{"compound": "(1 1 2) intermetallic TiPd2 surface", "space_group": "I4/mmm, No. 139", "method": "DFT-r2SCAN", "WF [eV]": 4.1}
{"compound": "(1 0 3) intermetallic Ca2PdAg surface", "space_group": "P4/mmm, No. 123", "method": "DFT-r2SCAN", "WF [eV]": 2.9}
{"compound": "Ta7Ru6B8", "space_group": "P6/m", "system": "(12-31) surface", "method": "r2SCAN+rVV10", "WF [eV]": 4.7}
{"compound": "(3 1 4) intermetallic Ti4WIr3 surface", "space_group": "I4/mmm, No. 139", "method": "DFT-r2SCAN", "WF [eV]": 3.9}
{"compound": "La5Au2As (lanthanum gold arsenide)", "space_group": "Pbam, No. 55", "system": "(1 0 0) surface", "method": "r2SCAN+rVV10", "WF [eV]": 2.8}
{"compound": "(1 0 1) intermetallic Tm2Ir2Cu surface", "space_group": "Immm, No. 71", "method": "DFT-r2SCAN", "WF [eV]": 3.2}
{"compound": "(10-11) intermetallic YRh2 surface", "space_group": "P6_3/mmc, No. 194", "method": "r2SCAN+rVV10", "WF [eV]": 3.4}
{"compound": "(1 0 0) half-Heusler FeSbV surface", "method": "DFT-r2SCAN", "WF [eV]": 3.6}